Calculated properties

With DFT (r2SCAN), we obtain for Ca(OH)Cl (P63mc) a gap slope with pressure of 109 meV/GPa, a calculated gap slope with log volume of -4.86 eV, a calculated least direct gap slope with log volume of -4.86 eV and a hydrostatic bulk modulus of 44.6 GPa. With DFT (r2SCAN), we obtain for Ti8Ni3Pd (P4/mmm) a nearest neighbours (Ti–Ni) of 2.60 Å and a nearest neighbours (Ti–Pd) of 2.74 Å.